First-principles data

Within ωB97M-V/SMD//B3LYP-D4, Si–O bond hydrolysis of Si(OH)3-OH in water (microsolvated by 4 additional waters, in pure water, associative channel) (remark: this method missed its lab check; in ωB97M-V/SMD it lies below a neighboring minimum, so is no barrier from that side) is found to have a ΔG at 25 °C from the separated reactants to the first transition state (Si–O bond formation with hydrogen transfer) of 78.4 kJ mol⁻¹ and a free energy at 25 °C of the second activated complex (2 hydrogen transfers) relative to the sum of the individual reactant free energies of 87.9 kJ mol⁻¹.
NH3-mediated hydrolytic Ge–Ge scission of GeH2(OH)-GeH3, a cluster model for germanium, in water (3 additional explicit water molecules, 1 M etchant, associative mechanism) was studied in ωB97M-V/SMD//B3LYP-D4 (remark: this method missed its lab check; in ωB97M-V/SMD it lies below a neighboring minimum, so is no barrier from that side), where its ΔG at 25 °C from the separated reactants to the first transition state (Ge–O bond formation with hydrogen transfer) equals 49.7 kJ mol⁻¹.
Within PBE0-D3(BJ)/SMD//B3LYP-D4, the aqueous cleavage of the Ge-Ge bond of Ge(GeH3)2(OH)-GeH3 (a cluster model of germanium) by water (helped by NH3) (3 further explicit waters, etchant at 1 mol/L, associative path) (remark: this method missed its lab check; in ωB97M-V/SMD it lies below a neighboring minimum, so is no barrier from that side) is found to have a ΔG at 25 °C from the separated reactants to the first transition state (Ge–O bond formation with hydrogen transfer) of 49.6 kJ mol⁻¹.
Within DLPNO-CCSD(T)/CBS//B3LYP-D4 plus ωB97M-V/SMD solvation, the aqueous cleavage of the Si-Cl bond of Si(SiH3)3-Cl (a cluster model of silicon after a halogen's etch) by acid hydrolysis with H3O⁺ (2 further explicit waters, etchant at 1 mol/L, associative path) (remark: this method missed its lab check; no saddle was found, so a constrained structure stands in for it; probably too high, as the hydronium must stay beside the bond) is found to have a free energy of the Si–O bond-forming transition state TS1 relative to the isolated reactants at 25 °C of 84.2 kJ mol⁻¹ and a Gibbs energy of the Si–Cl cleavage/H-transfer transition state TS2 at 25 °C relative to the reactants at infinite separation of 92.0 kJ mol⁻¹.
Within r²SCAN-D4/SMD//B3LYP-D4, the H3PO4-assisted hydrolysis of the Si-O bond of Si(OH)F2-OH in aqueous solution (3 additional explicit water molecules, 1 M etchant, associative mechanism) (remark: this method missed its lab check) is found to have a free energy of the Si–O bond-forming transition state TS1 relative to the isolated reactants at 25 °C of 31.9 kJ mol⁻¹, a ΔG of the first intermediate (adduct) vs. separated reactants at 25 °C of 29.2 kJ mol⁻¹, a Gibbs free energy of the second transition state (H transfer) relative to the separated reactants at 25 °C of 25.2 kJ mol⁻¹, a Gibbs energy ΔG at 25 °C of the third intermediate (an adduct) referenced to infinitely separated reactants of 19.4 kJ mol⁻¹, a G(TS4) − G(separated reactants) for Si-O cleavage at 25 °C of 25.0 kJ mol⁻¹ and a relative Gibbs energy of the post-reaction complex (25 °C, separated reactants as zero) of 2.2 kJ mol⁻¹.
the wet-etch step in which aqueous OH⁻ with N(CH3)4⁺ cleaves the Ge-Ge bond of Ge(GeH3)2(OH)-GeH3 (cluster model of Ge) (3 extra explicit H2O, [preassociated etchant] = 1 M, direct route, no adduct) was studied in ωB97M-V/C-PCM//B3LYP-D4 (remark: this method missed its lab check; no saddle was found, so a constrained structure stands in for it), where its free energy of TS1 (forming Ge-O, breaking Ge-Ge) relative to isolated reactants at 25 °C equals 76.4 kJ mol⁻¹.
the aqueous oxidation of the Ge-Ge bond of Ge(GeH3)(OH)2-GeH3 (a cluster model of germanium) by H2SO5 (3 further explicit waters, etchant at 1 mol/L, its parts already together, multistep oxidation) was studied in ωB97M-V/SMD//B3LYP-D4 (remark: this method missed its lab check; no saddle was found, so a constrained structure stands in for it), where its ΔG at 25 °C from the separated reactants to the first transition state (Ge–O bond formation with hydrogen transfer) equals 49.4 kJ mol⁻¹.
Within r²SCAN-D4/SMD//B3LYP-D4, the aqueous cleavage of the Si-O bond of Si(OH)3-OSi(OH)3 (a cluster model of SiO2) by acid hydrolysis with H3O⁺ (6 further explicit waters, etchant at 1 mol/L, associative path) (remark: this method missed its lab check; in ωB97M-V/SMD it lies below a neighboring minimum, so is no barrier from that side; probably too high, as the hydronium must stay beside the bond) is found to have a free energy of the Si–O bond-forming transition state TS1 relative to the isolated reactants at 25 °C of 51.9 kJ mol⁻¹.